DFT results

When Ag5Eu4Sr (space group P4/mmm) (cell parameters taken from SrCa4Ag5) is calculated with DFT-r2SCAN, the C33 is 66.52 GPa, the C44 is 25.58 GPa, the max. atomic spin moment m_s is 6.988 μ_B, the Poisson's ratio ν_H in the Hill approximation is 0.328, the polycrystalline longitudinal sound velocity is 3.083 km/s and the polycrystalline transverse sound velocity is 1.561 km/s.

We ran DFT-PBEsol on As2Ba2Sr (space group P-3m1) and found that its C33 is 47.31 GPa, its C44 is 18.88 GPa, its Poisson's ratio ν_H in the Hill approximation is 0.324, its polycrystalline longitudinal sound velocity is 3.274 km/s, its polycrystalline transverse sound velocity is 1.671 km/s and its elastic Debye temperature θ_D is 170.5 K.

When Cu3Zr5 (space group P4/mmm) is calculated with DFT-PBEsol, the C33 is 152.1 GPa, the C44 is 62.80 GPa, the Poisson's ratio ν_H in the Hill approximation is 0.338, the polycrystalline longitudinal sound velocity is 4.917 km/s, the polycrystalline transverse sound velocity is 2.431 km/s and the elastic Debye temperature θ_D is 308.7 K.

When B2Hf3 (space group P4/mbm) (cell parameters taken from Ta3B2) is calculated with DFT-HSE06, the C33 is 402.8 GPa, the C44 is 189.3 GPa, the Poisson's ratio ν_H in the Hill approximation is 0.280, the polycrystalline longitudinal sound velocity is 5.686 km/s, the polycrystalline transverse sound velocity is 3.141 km/s and the elastic Debye temperature θ_D is 448.4 K.